Formula; Case; Theory; Remark; Result
polar orthorhombic (Pca21) Hf0.5Zr0.5O2 with Sc on 6.25% of the cation sites and compensating vacancies on 1.56% of the O sites; (001) film at -3% biaxial strain, one quasi-random Hf15Zr15Sc2O63 cell; r²SCAN+rVV10; -; "volume per cation 32.18 Å^3; mean polar displacement of the anions from their fluorite sites 0.291 Å; half the trace of the in-plane stress tensor (tensile positive) -15.3 GPa"
h-BN-like Al0.67Sc0.33N with 8.33% B substitution on the cation sublattice, layers constrained to be planar; Al28Sc16B4N48 SQS supercell, one configuration, coherent with wurtzite (0001) at -1% biaxial strain; r²SCAN+rVV10; -; "volume per cation 20.87 Å^3; lattice constant ratio (c/a) 1.453; half the trace of the in-plane stress tensor (tensile positive) -17.8 GPa"
polar Pca2₁ orthorhombic Hf0.5Zr0.5O2; (001) thin film, in-plane biaxial strain +2%, one Hf16Zr16O64 quasirandom supercell, homogeneous ferroelectric switching along the Pbcm path in which O²⁻ penetrates the cation planes; r²SCAN+rVV10; -; "volume per cation at the transition state 33.22 Å^3; computed energy gap (at the transition state) 4.17 eV"
wurtzite Al0.75Sc0.25N with In on 4.17% of the cation sites; stress-free, one quasi-random Al34Sc12In2N48 cell; r²SCAN+rVV10; -; "volume per cation 22.83 Å^3; lattice constant ratio (c/a) 1.560; average internal structural parameter u 0.3895"
polar orthorhombic (Pca21) Hf0.5Zr0.5O2 with Y on 6.25% of the cation sites and compensating vacancies on 1.56% of the O sites; (111) film, ε_xx = ε_yy = -2%, single SQS cell (Hf15Zr15Y2O63); r²SCAN+rVV10; -; "volume per cation 33.14 Å^3; mean polar displacement of the anions from their fluorite sites 0.278 Å; half the trace of the in-plane stress tensor (tensile positive) -7.9 GPa"
antipolar orthorhombic (Pbca) ZrO2 with Sr on 3.12% of the cation sites and compensating vacancies on 1.56% of the O sites; clamped to the polar phase's (111) plane at +2% biaxial strain, in its own lowest orientation, one quasi-random Zr31SrO63 cell; r²SCAN+rVV10; -; "volume per cation 34.88 Å^3; half the trace of the in-plane stress tensor (tensile positive) 7.2 GPa"
Hf0.5Zr0.5O2 (Pca2₁) doped with Ti at 6.25% of the cation sublattice; (001) film, ε_xx = ε_yy = 0%, single SQS cell (Hf15Zr15Ti2O64); r²SCAN+rVV10; -; "volume per cation 33.21 Å^3; mean polar displacement of the anions from their fluorite sites 0.282 Å; half the trace of the in-plane stress tensor (tensile positive) 0.0 GPa"
polar orthorhombic (Pca21) Hf0.5Zr0.5O2 with In on 12.5% of the cation sites and compensating vacancies on 3.12% of the O sites; zero stress, single Hf14Zr14In4O62 SQS, homogeneous polarization switching via Pbcm, O ions crossing the cation planes; r²SCAN+rVV10; -; "volume per cation at the transition state 33.35 Å^3; computed energy gap (at the transition state) 3.19 eV"
wurtzite Al0.67Sc0.33N with Zn on 18.8% of the cation sites and compensating vacancies on 6.25% of the N sites; stress-free, one quasi-random Al23Sc16Zn9N45 cell; r²SCAN+rVV10; -; "volume per cation 23.91 Å^3; lattice constant ratio (c/a) 1.488; average internal structural parameter u 0.4171"
HfO2 (Pca2₁) doped with Si at 6.25% of the cation sublattice; (001) film, ε_xx = ε_yy = 0%, single SQS cell (Hf30Si2O64); r²SCAN+rVV10; -; "volume per cation 32.96 Å^3; mean polar displacement of the anions from their fluorite sites 0.220 Å; half the trace of the in-plane stress tensor (tensile positive) 0.1 GPa"
polar orthorhombic (Pca21) Hf0.5Zr0.5O2 with Sc on 12.5% of the cation sites and compensating vacancies on 3.12% of the O sites; 0 GPa, one Hf14Zr14Sc4O62 quasirandom supercell, lowest of the unconstrained ferroelectric switching paths found, 32 formula units; r²SCAN+rVV10; -; "volume per cation at the transition state 33.29 Å^3; computed energy gap (at the transition state) 4.25 eV"
wurtzite GaN with B on 12.5% of the cation sites; stress-free, one quasi-random Ga42B6N48 cell; r²SCAN+rVV10; -; "volume per cation 21.03 Å^3; lattice constant ratio (c/a) 1.632; average internal structural parameter u 0.3767"
La,F-codoped polar orthorhombic ZrO2 (Pca2₁) with La on 3.12% of cation sites and F on 1.56% of anion sites; zero stress, one Zr31LaO63F SQS supercell, coherent switching path through the t-phase; r²SCAN+rVV10; -; "volume per cation at the transition state 34.37 Å^3; computed energy gap (at the transition state) 4.66 eV"
wurtzite-structure AlN with 16.7% of its cation sites occupied by Gd; cell relaxed to zero stress, single Al40Gd8N48 SQS, all units switched together via the layered hexagonal phase; r²SCAN+rVV10; 4f levels left out; "volume per cation at the transition state 22.17 Å^3; c/a ratio at the transition state 1.284; computed energy gap (at the transition state) 2.53 eV"
polar orthorhombic (Pca21) ZrO2 with Ti on 6.25% of the cation sites; clamped to the polar phase's (001) plane at -2% biaxial strain, in its own lowest orientation, one quasi-random Zr30Ti2O64 cell; r²SCAN+rVV10; -; "volume per cation 33.64 Å^3; half the trace of the in-plane stress tensor (tensile positive) -0.1 GPa"
centrosymmetric orthorhombic (Pbcn) Hf0.5Zr0.5O2 with Lu dopants on 3.12% and Ta dopants on 3.12% of the metal sites; fully relaxed, single Hf15Zr15LuTaO64 SQS; r²SCAN+rVV10; -; volume per cation 36.69 Å^3